Q: What does r2SCAN meta-GGA give for the (110) surface plane of monoclinic vanadium zinc silicide V4ZnSi7 (C2/c)?
A: The E_surf is 1.96 J m⁻².

Task: estimate the r2SCAN meta-GGA result for cubic hafnium aluminum carbide Hf3Al3C (Fd-3m).
Answer: bulk modulus 144 GPa

Task: estimate the r2SCAN meta-GGA result for the (3-11) surface plane of triclinic Dy14In2O23(O2) (P1).
Answer: E_surf 1.04 J m⁻²

Task: estimate the r2SCAN meta-GGA result for monoclinic NaCa12Sn4SbTe18 (Cm).
Answer: bulk modulus 36 GPa

Task: estimate the r2SCAN+rVV10 result for rhombohedral Rb13LiAg7Tb7Cl42 (R3).
Answer: ρ_calc 3.73 g/cm3 and E_compound − E_competing phases 30 meV per atom

Q: What does r2SCAN+rVV10 give for monoclinic Ba3SnSi3Se (Cc)?
A: The ρ_calc is 4.57 g/cm3, the E_compound − E_competing phases is 18 meV per atom and the cohesion energy is 4.39 eV atom⁻¹.

Q: What does r2SCAN meta-GGA give for cubic actinium cobalt silicide AcCoSi (P2_13)?
A: The volume per atom is 21.1 Å³/atom.

Q: What does r2SCAN meta-GGA give for cubic ordered W0.875Mo0.125 (Im-3m)?
A: The volume per atom is 15.9 Å³/atom.

Q: What does r2SCAN meta-GGA give for the (100) surface plane of orthorhombic Ba3GeO (Pnma) (remark: on (100), C next to Ba, H to Ba and O)?
A: The r2SCAN activation energy for CH4 dissociation from the gas phase is 0.67 eV, the activation barrier E_a for CH4(ads) dissociation calculated with the r2SCAN functional is 0.77 eV and the E_TS(CH4 dissociation, r²SCAN) is 0.67 eV.

Task: estimate the r2SCAN meta-GGA result for triclinic Ni9Zn2Ga6Al intermetallic (P1).
Answer: ρ_calc 8.62 g/cm3, E_compound − E_competing phases 21 meV per atom, cohesion energy 4.01 eV atom⁻¹ and DOS(E_F) 0.44 per eV per atom

Task: estimate the r2SCAN meta-GGA result for orthorhombic InAsO3 (Pnma).
Answer: magnetic moment 0.00 μ_B/atom

Q: What does r2SCAN meta-GGA give for the (1-12) surface of Ag15Ge2P15N32 (P1)?
A: The E_surf is 1.35 J m⁻².